Calculated properties

We ran DFT (r2SCAN) on an O atom (bonded to 2 In, 1 Ga and 1 Zn; 3.46 Å from the defect) at an O vacancy (charge 0; the missing O was bonded to 1 Ga and 3 Zn; nearest metals Zn at 1.7 Å, Zn at 1.8 Å, Ga at 1.8 Å, Zn at 2.6 Å and In at 3.4 Å) in amorphous form of InGaZnO4 (remark: such values missed their lab check; a learned potential made the glass) and found that its ¹⁷O quadrupolar coupling constant C_Q is 3.07 MHz and its η (EFG) is 0.38.

When Hf on Si's site next to a vacancy of O in alpha-quartz SiO2 [P3221] (charge +1, spin 1/2, about C1 symmetry, nucleus: Si with 3 O at 1.58 to 1.59 Å, with the most spin) is calculated with PBEsol on HSE06 geometries (remark: this charge is never the stable one; the isotropic part lacks core polarization), the ²⁹Si Fermi contact term is -345 MHz and the anisotropic ²⁹Si hyperfine constant b (A∥ = a + 2b) is -27.0 MHz.